First-principles data

Pb2Cl5F (space group I4mm) | PET-MAD-S 1.6 (machine-learned potential) (remark: doubtful: the cell and its end members may not have kept one structure) | energy of mixing from PbF3 and PbCl3 in the Fm-3m structure -2.766 meV/atom